Computed values

[B2GP-PLYP-D3(BJ)//ωB97X-D3(BJ)] gas-phase dissociative electron attachment e⁻ + Si(OMe)2(OEt) → Si(OMe)2 + OEt⁻ (remark: not checked against measurements): reaction threshold energy from thermochemistry at 0 K = 1.23 eV
[PBE0-D3(BJ)] gaseous Rh(iPr-amd)(C2H4)2, iPr-amd: N,N'-diisopropylacetamidinato: smallest Rh-N interatomic distance, central atom to ligand = 2.085 Å, longest Rh-N bond length, centre to ligand = 2.090 Å, smallest Rh-C interatomic distance, central atom to ligand = 2.104 Å, longest Rh-C bond length, centre to ligand = 2.120 Å, q(Rh) of the central atom, IAO = 0.64 e, net atomic charge of the central rhodium atom by Bader partitioning = 0.65 e
[RPBE ΔSCF on r²SCAN+rVV10 geometries] Ir(111) surface with a 1/4 ML (2×2) oxygen overlayer in fcc hollow sites, C atom (bonded to H and 2 C, and to O of the surface) of intact adsorbed aniline, surface coverage 0.98 nm⁻² (remark: not checked against measurements; a bond of the surface opens): C 1s core-level shift relative to C bonded to H and 2 C in gas-phase aniline (heavy-atom neighbors at 1.39 and 1.39 Å), with the work function of the adsorbate-free surface added = 1.16 eV
[B2GP-PLYP-D3(BJ)//ωB97X-D3(BJ)] gaseous Mo(NtBu)2H, name: bis(tert-butylimido)hydridomolybdenum (remark: not checked against measurements): vertical ionization potential = 6.60 eV, adiabatic ionization energy = 6.18 eV
[optB88-vdW//rev-vdW-DF2] reaction SiCl* + H* → HCl* + Si* on Si-terminated MnP-type RhSi(011) (axes b < a < c) (remark: not checked against measurements): reaction energy for separately adsorbed reactants and products = 1.00 eV
[HSE06-D3(BJ)//r²SCAN+rVV10] Cl:Si(110) surface, reaction AsH3(g) + Cl* → AsH2* + HCl(g) (exchange with a surface group; the two bonds swap partners) at a surface Si atom, 1.25 nm² surface cell (remark: not checked against measurements; includes the strain of a crowded layer): activation energy from the adsorbed state = 3.12 eV, transition-state energy relative to the separated reactants = 2.91 eV
[HSE] a Ga dangling bond (backed by three As) with added F near the interface of Al2O3 on In0.5Ga0.5As(110), 0.8 Å into the In0.5Ga0.5As from interface 2, the lower (110) face of In0.5Ga0.5As against Al2O3 (remark: one site in one model; shallow levels aren't counted; a lower structure may be missing; a nearby site is lower; a lower state of another sort isn't counted): equilibrium defect charge state across the full band gap of In0.5Ga0.5As = 0.00 e
[r²SCAN on HSE06 geometries] beta-Si3N4, interstitial nitrogen, charge 0, spin 1/2, about Cs symmetry, nucleus: N with 3 Si at 1.71 to 1.74 Å, 2.73 Å from the atom with the most spin, mean of 2 alike: ¹⁴N quadrupole coupling constant e²qQ/h = -2.08 MHz, net spin within the atom's Voronoi cell = 0.014 electrons
[RPBE at r²SCAN's lattice] monoclinic HfO2, complex of a sulfur-for-oxygen substitution and an interstitial hydrogen atom, charge +1, at a 3-fold site of O, C1 symmetry, local vibrational mode: the 2nd highest of 2, a bend or wag of H across its bond to O: mode frequency (harmonic) = 875 1/cm
[LAK on r²SCAN geometries] Ga2O3 with an amorphous structure, Ga atom (bonded to 4 O at 1.82 to 1.90 Å), quenched sample no. 3, free of defects (remark: such values missed their lab check; a learned potential made the glass): ⁷¹Ga quadrupolar coupling constant C_Q = -16.2 MHz
[PBEsol ΔSCF on HSE06 geometries] amorphous HfO2 on amorphous In3GaZn2O8, Zn atom (bonded to 4 O at 1.96 to 2.00 Å and 1 Ag at 2.59 Å; bonded to the added Ag; 2.7 Å into the amorphous In3GaZn2O8 from the interface) at interstitial Ag (charge +1; 0.5 Å into the amorphous In3GaZn2O8 from the interface) in a stack (remark: atoms' shifts narrowly missed their lab check; one small model of the interface; includes a wider rearrangement of the stack; atoms move off their sites): defect-induced shift in the Zn 2p binding energy of the same atom = 0.29 eV, Zn 2p initial-state shift referenced to the same atom without the defect = 0.67 eV, screening part of the defect-induced Zn 2p core-level shift (same atom, with vs. without the defect) = -0.38 eV
[r²SCAN+rVV10] acetone adsorbed on bare Cu(111), adsorbed without dissociation, 1.14/nm²: minimum O-Cu distance between adsorbate O and surface Cu = 2.06 Å, largest change in C–O bond distance upon adsorption = 0.019 Å, largest change in C–C bond distance upon adsorption = -0.019 Å, largest change in C–H bond distance upon adsorption = 0.011 Å
[ωB97M-V//PBE0-D3(BJ)] gas-phase reaction SnH3(iBu) → SnH3 + iBu: reaction enthalpy for bond cleavage at 298 K = 273.6 kJ/mol, ΔG (298 K, 1 bar) = 223 kJ/mol, ΔG (500 K, 1 bar) = 187 kJ/mol, ΔG (700 K, 1 bar) = 152 kJ/mol
[r²SCAN] Mg-substituted m-phase HfO2 (P21/c) with a Mg cation fraction of 6.25% and a compensating O-vacancy fraction of 3.12%, cell and ions relaxed to zero stress, single Hf30Mg2O62 SQS cell (remark: not checked against measurements): mean optical dielectric constant = 4.42
[harmonic transition-state theory on RPBE//rev-vdW-DF2] conversion of adsorbed CH3C(O)NCH2 and adsorbed oxygen into adsorbed CH3C(O)NCH and adsorbed OH on Ru(0001): log10 of the forward rate constant in site⁻¹ s⁻¹ at 200 °C and unit coverages = -3.1, log10 of the forward rate constant in site⁻¹ s⁻¹ at 300 °C and unit coverages = -0.3, log10 of the forward rate constant in site⁻¹ s⁻¹ at 400 °C and unit coverages = 1.8, log10(k_rev/s⁻¹) at 300 °C, per site at unit coverages = 5.1
[rev-vdW-DF2] Ti(CH3CH(CH3)O)2 adsorbed on Si/Ti-terminated Ti5Si3(0001) (remark: the program warned about an electronic state): Bader charge on the adsorbate (net) = -0.01 e, ΔΦ (after minus before adsorption) at one adsorbate per 1.44 nm² = -0.93 eV, highest harmonic vibrational frequency of the adsorbate = 3016 1/cm
[PBEsol + non-self-consistent spin-orbit coupling on rescaled r²SCAN geometries] W in Im-3m, no. 229, free-standing (110) nanofilm (thickness 0.67 nm), slab of 3 atomic layers, ordered F adlayer (7 atoms/nm²) on the top surface, 300 K, transport along [001] (remark: not checked against measurements): G_ball/W = 8.47 G₀/nm, Sharvin conductance per unit cross section G_Sh/A = 0.980 ×10¹⁵ S/m², Sharvin conductance per unit area relative to the bulk value = 1.10, (σ/τ)/(σ/τ)_bulk at equal constant τ = 0.827, ballistic conductance relative to the clean film along the same crystal direction = 0.747
[optB88-vdW//rev-vdW-DF2] the reaction Al(C2H5)2* + IrF6* → Al(C2H5)2F* + IrF5* on Al/Ir-terminated IrAl(110) (remark: the same calculation in rev-vdW-DF2 missed its lab check; the surface itself rearranges): activation energy relative to the separately adsorbed reactants = 0.26 eV
[HSE] ZnGaInO4 in P2/m, no. 10, complex of an indium-site vacancy and an interstitial hydrogen atom, Ga and Zn ordered in rows, charge -1, spin 1/2, on the In site with 6 O at a mean 2.19 Å, about Cs symmetry, nucleus: Ga with 5 O at 1.87 to 2.17 Å, 4.8 Å from the atom with the most spin, mean of 2 alike (remark: the isotropic part lacks core polarization): Fermi contact term for ⁶⁹Ga = -3.09 MHz, dipolar hyperfine coupling T(⁶⁹Ga) (A∥ = A_iso + 2T) = 0.21 MHz
[optB88-vdW//r²SCAN+rVV10] amorphous SiO2 with 4.1×10¹⁴ OH/cm², reaction O-H* + Ru(dmpd)2 → O-Ru(dmpd)* + Hdmpd (Ru(dmpd)2 = bis(2,4-dimethylpentadienyl)ruthenium) at a full inhibitor layer of bis(dimethylamino)dimethylsilane (bound by SiMe2(NMe2)2 + H* → SiC4H12N* + C2H7N; 2.1 per nm²), 1.45 nm² surface unit cell (remark: not checked against measurements; one patch of a glass that a learned potential made; the separated products may be too high; the slab has a lower form): E(separated products) − E(separated reactants) = 1.37 eV
[r²SCAN] Ca/Ta co-substituted wurtzite AlN with cation-site fractions of 33.3% Ca and 16.7% Ta, stress-free, Al24Ca16Ta8N48 SQS supercell, one configuration, monodomain (remark: not checked against measurements): stiffness coefficient C11 = 191 GPa, stiffness coefficient C12 = 101 GPa, stiffness coefficient C13 = 91 GPa, stiffness coefficient C33 = 136 GPa, stiffness coefficient C44 = 68 GPa
[r²SCAN] AlTi2C in P63/mmc, no. 194, vacancy-assisted copper migration, occupying the Al lattice site, associated with a missing Al atom (remark: not checked against measurements): impurity–vacancy binding energy (positive if attractive) = 0.12 eV
[r²SCAN-D4//ωB97X-D3(BJ)] dissociative (e,2e) reaction of gas-phase GeFCl2 leading to neutral GeCl2 and the F⁺ ion (remark: not checked against measurements): reaction threshold energy from thermochemistry at 0 K = 20.86 eV
[HSE06 on r²SCAN geometries] InP (F-43m) with Bi on 6.25% of the P sites (1.2×10²¹ cm⁻³), periodic array of neutral dopants, at the undoped r2SCAN+rVV10 lattice, no spin-orbit coupling (remark: not checked against measurements): CB group velocity divided by that of the pristine host, corrected for supercell folding and taken at the level one electron per impurity atom would reach = 1.02, unfolded conduction band (CB) weight at the Fermi level for an electron density equal to the dopant density = 88 %, bismuth admixture in the conduction band at the level reached if each dopant gave one electron = 1.3 %, CB weight on replaced host atom (undoped, at E_F for n = N_dopant) = 2.7 %
[RPBE + Boltzmann transport with electron-phonon scattering] hcp Re in P63/mmc, no. 194 (remark: the lattice has imaginary phonons at 295 K in one or more functionals): ρ_ph along the a axis at 295 K = 16.7 μΩ·cm, ρ_c(295 K), phonon-limited = 11.6 μΩ·cm, phonon-limited resistivity 3/Tr(σ) at 295 K = 14.6 μΩ·cm, electron mean free path λ at 295 K, from the ρλ product and the phonon-limited resistivity = 4.22 nm
[RPBE] a single Cu adatom on Ta(110) with Zr in a quarter of its top layer (remark: the same calculation in r2SCAN+rVV10 missed its lab check on metal adatoms; the added element's arrangement is assumed): adatom adsorption energy E_ads (gas-phase atom as zero, negative if bound) = -3.371 eV
[scalar-relativistic CCSD(T)] isolated neutral S–Ru atom pair, most stable electronic state found, E = 0 for the dissociated atoms (remark: not checked against measurements): interaction energy at a separation of 0.3 Å = 5043.7 eV, interaction energy at a separation of 0.35 Å = 3516.2 eV, interaction energy at a separation of 0.4 Å = 2471.7 eV, interaction energy at a separation of 0.45 Å = 1761.5 eV, interaction energy at a separation of 0.5 Å = 1291.1 eV, interaction energy at a separation of 0.6 Å = 741.0 eV
[r²SCAN+rVV10] wurtzite Al0.67Sc0.33N containing 8.33 at.% yttrium relative to total cations, (0001) film, in-plane biaxial strain -3%, a single quasi-random Al28Sc16Y4N48 configuration (remark: not checked against measurements): longitudinal wave velocity along the c axis at constant electric displacement = 8.80 km s⁻¹
[optB88-vdW//rev-vdW-DF2] cyclo-C(CH2CH3)(O)CCCHCH adsorbed on Rh(211) (remark: the same calculation in rev-vdW-DF2 missed its lab check): formation energy (gas-phase references: CH4, H2O, H2) = 6.66 eV
[a collision-limit estimate on CCSD(T)//PBE0-D3(BJ)] gas-phase reaction SnH3(OSiMe3) → SnH3 + OSiMe3 (remark: not checked against measurements): upper bound on log10(k∞/s⁻¹) at 200 °C = -26.6, upper bound on log10(k∞/s⁻¹) at 300 °C = -18.8, upper bound on log10(k∞/s⁻¹) at 400 °C = -13.3
[ωB97M-V/SMD//B3LYP-D4 with 12 explicit outer waters plus a DLPNO-CCSD(T) correction found without them] ligand substitution reaction [Bi(H2O)8]³⁺ + NH2OH → [Bi(NH2OH)(H2O)7]³⁺ + H2O in water, ligand, in any protonation state: hydroxylamine (remark: the same calculation in ωB97M-V/SMD missed its lab check; the method's mean absolute error on like measurements is 2.3 log units): log stability constant (log₁₀ K) at 25 °C = 6.2
[RPBE at r²SCAN's lattice] bixbyite In2O3 in Ia-3, vacancy of In next to interstitial H, charge -2, C1 symmetry, local vibrational mode: the 3rd highest of 3, a bend or wag of H across its bond to O: mode frequency (harmonic) = 821 1/cm